First-principles data

organosilica glass (SiCOH) with Si:CH3 = 3:2 (model composition Si27C18O45H54), reaction Si-CH3 + CH3OH → Si-OCH3 + CH4 of one molecule with one Si-CH3 bond, at one 1.84 Å bond picked for a low transition state and for a low product, with the attacked Si bonded to 3 O and 1 C, and the leaving C to 3 H and 1 Si at angles of 109°, 112° and 112° to the bond by r2SCAN on r2SCAN+rVV10 geometries (remark: the same calculation in r2SCAN+rVV10 missed its lab check on reaction energies; the glass is a bond-switching model) => reaction energy (relative to the gas-phase molecule and pristine glass, by-product in the gas phase, negative if exothermic) -1.34 eV
wurtzite ZnO alloyed with Be at 33.3% of the cation sites, stress-free, one quasi-random Zn32Be16O48 cell, single domain by DFT-HSE06 (remark: the same calculation in r2SCAN+rVV10 missed its lab check) => piezoelectric strain coefficient d33 6.5 pm/V, piezoelectric strain coefficient d31 -3.5 pm/V, piezoelectric strain coefficient d15 -5.7 pm/V, effective piezoelectric coefficient d33,f of a clamped film along c 3.61 pm/V
gaseous hafnium tetraiodide (HfI4), Hf atom (bonded to 4 I), isolated molecule by r2SCAN ΔSCF on r2SCAN+rVV10 geometries (remark: its lab check passed, but lacked some of these elements; less sure for a transition metal in a compound) => Hf 4f7/2 binding energy shift relative to Hf bonded to 4 Cl in gas-phase HfCl4 -0.98 eV, initial-state Hf 4f7/2 chemical shift referenced to Hf bonded to 4 Cl atoms in the free HfCl4 molecule -0.07 eV, Hf 4f7/2 BE shift due to final-state effects, referenced to Hf with 4 bonded Cl neighbors in HfCl4 vapor -0.91 eV
Si3N4 on polar-face Al0.25Ga0.75N, N atom (bonded to 3 Ga at 1.86 to 1.87 Å; 5.6 Å from the defect's centre; 0.8 Å into the Al0.25Ga0.75N from the interface at the N face (000-1) of Al0.25Ga0.75N) at an N vacancy (charge -1; 1.4 Å into the amorphous Si3N4 from the interface at the N face (000-1) of Al0.25Ga0.75N) in a stack by r2SCAN ΔSCF on HSE06 geometries (remark: atoms' shifts narrowly missed their lab check; one small model of the interface; not converged with the cell's size) => N 1s chemical shift relative to the same atom in the absence of the defect -0.39 eV
Rh (rhodium) (Fm-3m), unsupported nanowire of diameter 0.8 nm with its axis along [111], made, 24 atoms per repeat by PBEsol on rescaled r2SCAN geometries => maximum atomic magnetic moment 0.35 μB, lowest site magnetic moment (largest moment taken as positive) 0.01 μB, summed site magnetic moments Σm_i per 24-atom cell 3.94 μB
gaseous ZrCp2, name: bis(cyclopentadienyl)zirconium by ωB97M-V//ωB97X-D3(BJ) => weight of Zr-centered 4d orbitals in the vertical-ionization hole orbital 78 %, weight of C-centered 2p orbitals in the vertical-ionization hole orbital 19 %, r_rms (ionized orbital, vertical ionization) 1.8 Å
Zn2SnO4 (zinc orthostannate) (P4_122), Ca incorporated on the Sn sublattice by DFT-HSE06 (remark: a charge may not be stable; the carriers may be the host's own; the host's gap may be too narrow) => (2+/+) defect level above the top of the valence band 0.15 eV, (2+/+) defect level below the bottom of the conduction band 3.18 eV
NiAl (nickel monoaluminide) (Pm-3m), Sn incorporated on the Ni sublattice, rich limits set by the pure elements or spontaneous vacancies, ignoring other compounds by PBEsol on r2SCAN geometries (remark: not checked against measurements) => Sn impurity formation energy in the Ni-rich limit, referenced to bulk Sn 3.49 eV, Sn impurity formation energy in the Al-rich limit, referenced to bulk Sn 2.37 eV
substitutional defect Na_W in an unsupported 2H-WS2 sheet one monolayer thick by r2SCAN+rVV10 (remark: a lower bound, as the guest's own compounds aren't counted; not checked against measurements) => formation energy at q = 0 under tungsten-rich conditions with body-centered cubic sodium as the Na source 5.03 eV, formation energy at q = 0 under sulfur-rich conditions with body-centered cubic sodium as the Na source 2.48 eV
amorphous Ga-Zn-O with Ga:Zn = 1:1, O atom (bonded to 3 Ga; 2.60 Å from the defect) at an O vacancy holding one H (charge +1; as H on metal; the missing O was bonded to 3 Ga; nearest metals Ga at 1.7 Å, Ga at 2.0 Å, Ga at 2.7 Å, Zn at 3.2 Å and Zn at 3.2 Å) by LAK on r2SCAN geometries (remark: such values missed their lab check; a learned potential made the glass) => nuclear quadrupole coupling constant C_Q of ¹⁷O 4.48 MHz
otherwise clean Si(001)-2×1 with one P atom at the nearest like top-layer site not bonded to the site, reaction SiH2Cl* → SiHCl* + H* (decomposition of an adsorbed fragment; the group's H moves to a surface Si atom that is three or more bonds from its site, and its Si atom bonds to a surface Si atom that is two bonds from its site) at the two atoms of one dimer (Si-SiH2Cl and Si-Cl), 2.36 nm² cell by r2SCAN+rVV10 (remark: a bare dimer is flat rather than buckled in some state) => bond distance of the new H-Si bond in the product state 1.49 Å, new Si-Si bond length in the product 2.42 Å
the reactant complex of the gas-phase abstraction Ru(cymene)(tmm) + CH3 → Ru(cyclo[C(C(CH3)2)CHCHC(CH3)CHCH])(tmm) + CH4, doublet; cymene: p-cymene, tmm: trimethylenemethane by ωB97M-V//ωB97X-D3(BJ) (remark: not checked against measurements) => enthalpy at 298 K with respect to the infinitely separated reactants -3.9 kJ/mol
amorphous InGaZnO_x (In/Ga/Zn molar ratio 4/2/3), O atom (bonded to 4 In; 3.71 Å from the defect) at an O vacancy holding one H (charge +1; as H on metal; the missing O was bonded to 2 In and 2 Zn; nearest metals Zn at 1.8 Å, Zn at 1.9 Å, In at 2.0 Å, In at 2.6 Å and In at 3.7 Å) by DFT-r2SCAN (remark: not checked against measurements; a learned potential made the glass; without the cell's charged background, about 0.2 eV higher per unit of positive charge; with the core hole its sign may differ) => initial-state O 1s binding energy relative to the average for oxygen in the defect-free film 0.43 eV, defect-induced initial-state shift in the O 1s binding energy of the same atom 0.18 eV
gaseous SbBr2, name: antimony dibromide by B2GP-PLYP-D3(BJ)//ωB97X-D3(BJ) (remark: not checked against measurements) => vertical ionization potential 8.08 eV, adiabatic ionization potential 8.05 eV, vertical electron affinity (VEA) 1.69 eV
the reaction CCHCHCHC* → CHCHCHC* + C* on Si-terminated ZrSi2(021) (axes c < a < b) by harmonic transition-state theory on RPBE//rev-vdW-DF2 => 200 °C forward rate constant, log10(k/s⁻¹) 2.5, 300 °C forward rate constant, log10(k/s⁻¹) 4.2, 400 °C forward rate constant, log10(k/s⁻¹) 5.5, log10 of the reverse reaction rate per site in s⁻¹ at unit coverages and 300 °C 2.9
InGaZnO4 in a low-density amorphous state at 5.53 g/cm³, Zn atom (bonded to 4 O; 3.62 Å from the defect) at an O vacancy (charge +2; the missing O was bonded to 1 In, 2 Ga and 1 Zn; nearest metals In at 2.4 Å, Ga at 2.5 Å, Zn at 2.5 Å, Ga at 2.7 Å and Ga at 3.3 Å) by DFT-r2SCAN (remark: such values missed their lab check; a learned potential made the glass) => ⁶⁷Zn quadrupolar coupling constant C_Q -23.0 MHz, asymmetry η_Q of the quadrupole coupling tensor 0.50
pristine p(2×2)-reconstructed Si(100) with buckled dimers, Ta atom (bonded to 5 F, and to Si of the surface) of intact adsorbed TaF5, coverage 0.85 per nm² by r2SCAN on r2SCAN+rVV10 geometries (remark: partly dissociated, with a bond stretched by over 18%; less sure, as electrons probably drifted into a level that the hole pulls down) => final-state partial charge on Ta from Bader analysis, including the charge of the core hole 2.50 e, Bader electrons gained by the adsorbate upon core-hole creation (overestimates the charge transfer) 0.82
an extra In atom in amorphous Si2N2O, charge +1, mean over cells by HSE06 on r2SCAN geometries (remark: not checked against measurements; a learned potential made the glass; a lower path may be missing) => ΔE‡ for 10 Å migration from the lowest-energy site 4.42 eV
beta-gallium oxide (C2/m), Hf incorporated on the Ga sublattice, octahedral Ga site, charge +1 by DFT-r2SCAN => distance from Hf to each of its 5th through 6th closest O neighbors 2.14 Å, bond-stretching force constant k between Hf and its 5th through 6th closest O atoms 4.1 eV/Å²
gas-phase ion-pair formation e⁻ + CH2CHO → CH2=C=O⁺ + H⁻ + e⁻, parent molecule: vinoxy radical by ωB97M-V//ωB97X-D3(BJ) (remark: not checked against measurements) => thermodynamic threshold energy at 0 K 10.27 eV
cyclo[CH2CH2CH2CH2CH2CH2]* → cyclo[CH2CH2CH2CH2CH2CH]* + H* on CsCl-type RuSi(110) with mixed Ru/Si termination by rev-vdW-DF2 (remark: not checked against measurements) => reaction energy for separately adsorbed reactants and products 0.53 eV
β-Si3N4(0001) with 6.0 NH2 and 6.0 NH per nm², O atom (in C10H14IrO4; bonded to C and Ir; one of 4 alike) of the adsorbed product of the step N-H* + Ir(acac)3 → N-Ir(acac)2* + Hacac, coverage 0.67 per nm² by HSE06 ΔSCF on r2SCAN+rVV10 geometries (remark: not checked against measurements; the product may have lower forms; less sure, as electrons probably drifted into a level that the hole pulls down) => core-level O 1s binding-energy shift (relative to O bonded to C and Ir in gaseous Ir(acac)3) -0.89 eV
clean Cu(111), C atom (in CH3; bonded to 3 H, and to 3 Cu of the surface) of reacted (3-dimethylaminopropyl)dimethylindium (split into C6H15InN (on Cu) and CH3 (on Cu)), coverage 1.14 per nm² by r2SCAN ΔSCF on r2SCAN+rVV10 geometries (remark: its lab check passed, but had no case like this; other products may be lower) => BE(C 1s) relative to the Fermi edge with single-line experimental calibration 283.72 eV
clean Pt(111), reaction Ru(tmm)(CO)3 → C7H5O3Ru* + H* (by C-H scission; Ru(tmm)(CO)3 = tricarbonyl(trimethylenemethane)ruthenium), 1.07 nm² cell, gas at 10 Pa by transition-state theory on rev-vdW-DF2//r2SCAN+rVV10 (remark: this method missed its lab check on sticking probabilities; assumes that the H is carried off; its electronic state is in doubt; the adsorbed molecule has a nearly broken bond; with estimated vibrations) => common logarithm of the net per-site reaction rate in s⁻¹ at 150 °C, competition from other reactions ignored 2.6, common logarithm of the net per-site reaction rate in s⁻¹ at 250 °C, competition from other reactions ignored 4.0, common logarithm of the net per-site reaction rate in s⁻¹ at 350 °C, competition from other reactions ignored 4.1, common logarithm of the net per-site reaction rate in s⁻¹ at 450 °C, competition from other reactions ignored 4.1
methylated a-SiO2 (SiOCH model) with 2.8 Si-CH3 and 1.4 OH per nm², reaction PhSH → SPh* + H* (by S-H scission, opening one of the surface's Si-O bonds; PhSH = benzenethiol), 1.45 nm² cell by r2SCAN+rVV10 (remark: one patch of a glass that a learned potential made; the saddle may be that of another motion; the slab may have a lower form) => H–O separation at the saddle point for the bond that forms 0.97 Å, S–Si separation at the saddle point for the bond that forms 2.26 Å, d_TS(S–H) of the bond cleaved in the reaction 2.74 Å, d_TS(O–Si) of the bond cleaved in the reaction 1.88 Å, lower bound for the imaginary normal-mode frequency of the first-order saddle point 54 cm⁻¹
amorphous In-Ga-O with In:Ga = 3:1, O atom (bonded to 1 In and 2 Ga at 1.82 to 2.15 Å) (the lower in coupling of 2 such), defect-free, quenched sample 4 by DFT-r2SCAN (remark: such values missed their lab check; a learned potential made the glass) => nuclear quadrupole coupling constant C_Q of ¹⁷O -5.39 MHz, asymmetry η_Q of the quadrupole coupling tensor 0.53
clean m-ZrO2(-111), reaction Zr* + 4 Hacac(g) → Zr vacancy holding 4 H + Zr(acac)4(g) at a top Zr atom (originally bonded to 6 O), 1.33 nm² cell by rev-vdW-DF2//r2SCAN+rVV10 (remark: r2SCAN+rVV10 missed its lab check on which materials etch) => energy of the overall reaction per atom removed -1.99 eV
amorphous In2O3, In atom (bonded to 5 O; 3.92 Å from the defect) at interstitial H (charge +1; as a hydroxyl; nearest metals In at 2.5 Å, In at 2.6 Å, In at 2.9 Å, In at 3.1 Å and In at 3.3 Å) by LAK on r2SCAN geometries (remark: such values missed their lab check, which had only other elements; a learned potential made the glass; the structure isn't a minimum in HSE06; the sign means little, as η is near 1) => quadrupole coupling constant C_Q of ¹¹⁵In 193 MHz
monoclinic zirconia, As incorporated on the Zr sublattice, charge -2, spin 1/2, about C1 symmetry, nucleus: O with 3 Zr at 2.05 to 2.16 Å, 2.42 Å from the atom with the most spin by DFT-HSE06 (remark: this charge is never the stable one) => principal component of A(¹⁷O) with the smallest absolute value -19.7 MHz, ¹⁷O A-tensor eigenvalue of intermediate magnitude -20.1 MHz, largest-magnitude principal value of the ¹⁷O hyperfine tensor -33.9 MHz, core spin-polarisation contribution to A_iso(¹⁷O) 3.08 MHz
an O vacancy near the interface of HfO2/SiO2 on Si(001), 0.1 Å into the amorphous HfO2 from interface 2, the first interface of SiO2 with HfO2, at a site bonded to 2 Hf + 1 Si by DFT-r2SCAN (remark: one site in one model; one charge is only metastable; the glass itself may hold the carrier; a nearby site is lower; a lower state of another sort isn't counted; not converged with the cell's size; the same calculation in HSE06 missed its lab check) => Fermi energy relative to the Si VBM at which charge states 0 and -1 are equally stable 1.18 eV
gaseous MgBr(NH2), name: amidobromomagnesium by r2SCAN-D4//ωB97X-D3(BJ) (remark: not checked against measurements) => vertical ionization potential 8.84 eV, adiabatic ionization potential 8.71 eV, vertical electron affinity (VEA) 0.28 eV, adiabatic electron affinity (EA_a) 0.79 eV, first VDE of the corresponding monoanion 1.48 eV
interstitial H near the interface of nitrided SiO2 on 4H-SiC(11-20), 1.5 Å into the amorphous SiO2 from interface 2, bonded to 1 N at charge +1, bonded to 1 Si at charge -1 by DFT-HSE06 (remark: one site in one model) => net spin magnetic moment in charge state -1 0.00 μB, nearest-neighbor distance of the H atom, to Si, charge state -1 1.434 Å, net atomic charge on the H atom from IAO population analysis, charge state -1 -0.22 e